Simulation summary

Within PBEsol, tetragonal V6Ga2C (I4/mmm) is found to have a lowest ω_opt(Γ) (< 0 if imaginary) of 89.76 cm⁻¹. Within PBEsol, In4SnTe5 (I4/mmm) is found to have a lowest ω_opt(Γ) (< 0 if imaginary) of 24.66 cm⁻¹. Within PET-OMat-S+D3(BJ) (machine-learned potential), monoclinic ordered In0.5Ga0.5S0.5Se0.5 (Cm) is found to have a lowest ω_opt(Γ) (< 0 if imaginary) of 75.94 cm⁻¹. orthorhombic Cr5Co (Cmmm) was studied in PBEsol (remark: doubtful), where its lowest ω_opt(Γ) (< 0 if imaginary) equals 166.8 cm⁻¹. monoclinic ordered In0.5Ga1.5NAs (Cm) was studied in PBEsol, where its lowest ω_opt(Γ) (< 0 if imaginary) equals 30.53 cm⁻¹. tetragonal NaCuC2 (P4/mmm) was studied in MACE-MPA-0 (machine-learned potential), where its lowest ω_opt(Γ) (< 0 if imaginary) equals 116.4 cm⁻¹. Within PET-OMat-S (machine-learned potential), LaZr2Sn (Cmcm) is found to have a lowest ω_opt(Γ) (< 0 if imaginary) of 53.60 cm⁻¹. Ti3MnPd4 (P4/mmm) was studied in r²SCAN, where its lowest ω_opt(Γ) (< 0 if imaginary) equals 66.51 cm⁻¹. rhombohedral SrAg2Zn (R3m) was studied in SevenNet-l3i5 (machine-learned potential), where its lowest ω_opt(Γ) (< 0 if imaginary) equals 56.66 cm⁻¹. Within PBEsol, trigonal Ba2Ag6In (P-3m1) is found to have a lowest ω_opt(Γ) (< 0 if imaginary) of 55.51 cm⁻¹. Nb2AgF12 (P-1) was studied in rVV10, where its lowest ω_opt(Γ) (< 0 if imaginary) equals 51.97 cm⁻¹. tetragonal YScRhPt (P4mm) was studied in PET-OMAD-S (machine-learned potential), where its lowest ω_opt(Γ) (< 0 if imaginary) equals 88.43 cm⁻¹. MoCoNi2 (I4/mmm) was studied in PET-OMat-S (machine-learned potential), where its lowest ω_opt(Γ) (< 0 if imaginary) equals 170.5 cm⁻¹. hexagonal Y2LuScO6 (P-6m2) was studied in MACE-MPA-0 (machine-learned potential), where its lowest ω_opt(Γ) (< 0 if imaginary) equals 71.01 cm⁻¹. Within PBEsol, monoclinic Ba2N2At (C2/c) is found to have a lowest ω_opt(Γ) (< 0 if imaginary) of 47.66 cm⁻¹. orthorhombic NiAgIn2 (Imm2) was studied in PET-OMat-S (machine-learned potential), where its lowest ω_opt(Γ) (< 0 if imaginary) equals 62.78 cm⁻¹. tetragonal Pd2Zn5 (P4/mbm) was studied in MACE-MPA-0 (machine-learned potential), where its lowest ω_opt(Γ) (< 0 if imaginary) equals 44.49 cm⁻¹. Within PBEsol, tetragonal HfTaSi (P4/nmm) is found to have a lowest ω_opt(Γ) (< 0 if imaginary) of 100.3 cm⁻¹. Mg2LaPt2 (I4/mmm) was studied in SevenNet-l3i5 (machine-learned potential), where its lowest ω_opt(Γ) (< 0 if imaginary) equals 54.25 cm⁻¹. orthorhombic Ba2PbF6 (Immm) was studied in PET-MAD-S 1.6 (machine-learned potential), where its lowest ω_opt(Γ) (< 0 if imaginary) equals 32.45 cm⁻¹. tetragonal FePd2Cu (P4/mmm) was studied in EAM (force field) (remark: doubtful: it relaxed to a cell whose proportions differ from the given one's by over 8%), where its lowest ω_opt(Γ) (< 0 if imaginary) equals 101.0 cm⁻¹. tetragonal ordered PbSe0.8Te0.2 (I4/mmm) was studied in PBEsol, where its lowest ω_opt(Γ) (< 0 if imaginary) equals 18.81 cm⁻¹. monoclinic Ta2Nb7 (C2/m) was studied in PBEsol, where its lowest ω_opt(Γ) (< 0 if imaginary) equals 79.31 cm⁻¹. orthorhombic ordered GaP0.2Sb0.8 (Imm2) was studied in PBEsol, where its lowest ω_opt(Γ) (< 0 if imaginary) equals 46.30 cm⁻¹. tetragonal TiTaSb (I4/mmm) was studied in PET-MAD-S 1.6 (machine-learned potential), where its lowest ω_opt(Γ) (< 0 if imaginary) equals 89.52 cm⁻¹. Within PET-OMAD-S (machine-learned potential), tetragonal SrMgAu5 (I-4m2) is found to have a lowest ω_opt(Γ) (< 0 if imaginary) of 51.74 cm⁻¹. NbNi2Al (P4/mmm) was studied in MACE-MPA-0 (machine-learned potential), where its lowest ω_opt(Γ) (< 0 if imaginary) equals 135.3 cm⁻¹. Within optPBE-vdW, tetragonal La2BiTe (I41/amd) is found to have a lowest ω_opt(Γ) (< 0 if imaginary) of 44.37 cm⁻¹. tetragonal SrPt2GaGe (P4/nmm) was studied in PET-OMat-S (machine-learned potential), where its lowest ω_opt(Γ) (< 0 if imaginary) equals 42.63 cm⁻¹. Within PBEsol, Ti2Pt2Pd (P4/mbm) is found to have a lowest ω_opt(Γ) (< 0 if imaginary) of 50.89 cm⁻¹. Within PBEsol, trigonal RuCoPbO6 (P312) is found to have a lowest ω_opt(Γ) (< 0 if imaginary) of 69.77 cm⁻¹. Within PBEsol, NaGeSb (P63mc) is found to have a lowest ω_opt(Γ) (< 0 if imaginary) of 32.38 cm⁻¹.